DFT results

NaFeP [P4/nmm] | DFT (PBEsol) (remark: without LO-TO splitting) | ω_max(Γ) 412 cm⁻¹
Sr5SnSe6 [C2/m, #12] | DFT (PBEsol) (remark: without LO-TO splitting) | ω_max(Γ) 162 cm⁻¹
Ga3AlP2Sb2 [R3m] | SevenNet-0 (machine-learned potential) (remark: without LO-TO splitting) | ω_max(Γ) 405 cm⁻¹
Ca4La2As3O2 [I4/mmm, #139] | SevenNet-0 (machine-learned potential) (remark: without LO-TO splitting) | ω_max(Γ) 348 cm⁻¹
SrScPt2Ga2 [P-3m1] | PET-OMat-S (machine-learned potential) (remark: without LO-TO splitting) | ω_max(Γ) 218 cm⁻¹
Sc8AgGa2 [C2/m, #12] | DFT (r2SCAN) (remark: without LO-TO splitting) | ω_max(Γ) 246 cm⁻¹
Ca2LaIr [Pnma, #62] | DFT (PBEsol) (remark: without LO-TO splitting) | ω_max(Γ) 214 cm⁻¹
Sc5SeS5 [C2/m, #12] | DFT (PBEsol) (remark: without LO-TO splitting) | ω_max(Γ) 338 cm⁻¹
GdBiO4 [P21/c, #14] | SevenNet-l3i5 (machine-learned potential) (remark: without LO-TO splitting) | ω_max(Γ) 613 cm⁻¹
InGa2Te4 [I-42m, #121] | DFT (PBEsol) (remark: without LO-TO splitting) | ω_max(Γ) 182 cm⁻¹
Ta2Co2AlSb [I-42d, #122] | DFT (PBEsol) (remark: without LO-TO splitting) | ω_max(Γ) 353 cm⁻¹
Nb2RuAl3 [P63/mmc, #194] | MACE-MPA-0 (machine-learned potential) (remark: without LO-TO splitting) | ω_max(Γ) 424 cm⁻¹
LaAuAl [Imm2, #44] | PET-MAD-S 1.6 (machine-learned potential) (remark: without LO-TO splitting) | ω_max(Γ) 266 cm⁻¹
ScCoFeGe2 [I-4m2, #119] | DFT (r2SCAN) (remark: without LO-TO splitting) | ω_max(Γ) 346 cm⁻¹
CoAlCl6 [C2, #5] | rVV10 (remark: without LO-TO splitting) | ω_max(Γ) 374 cm⁻¹
HgZn2S3 [R3m, #160] | DFT (PBEsol) (remark: without LO-TO splitting) | ω_max(Γ) 335 cm⁻¹
ScZnIn [P-62m, #189] | DFT (PBEsol) (remark: without LO-TO splitting) | ω_max(Γ) 218 cm⁻¹
MgCd4S2Te3 [R3m, #160] | PET-OMAD-S+D3(BJ) (machine-learned potential) (remark: without LO-TO splitting) | ω_max(Γ) 371 cm⁻¹
La2Au2Ga [P4/mbm, #127] | PET-MAD-S 1.6 (machine-learned potential) (remark: without LO-TO splitting) | ω_max(Γ) 142 cm⁻¹
SrCaAg [I4mm] | DFT (PBEsol) (remark: without LO-TO splitting) | ω_max(Γ) 156 cm⁻¹
DyCuSb2 [P4/nmm, #129] | SevenNet-l3i5 (machine-learned potential) (remark: without LO-TO splitting) | ω_max(Γ) 141 cm⁻¹
Y3PtGa3Sn2 [P-62m, #189] | MACE-MPA-0 (machine-learned potential) (remark: without LO-TO splitting) | ω_max(Γ) 174 cm⁻¹
HfNb2MoC4 [C2/m, #12] | PET-MAD-S 1.6 (machine-learned potential) (remark: without LO-TO splitting) | ω_max(Γ) 673 cm⁻¹
TiNb3Ga2 [Cmmm, #65] | DFT (PBEsol) (remark: without LO-TO splitting) | ω_max(Γ) 287 cm⁻¹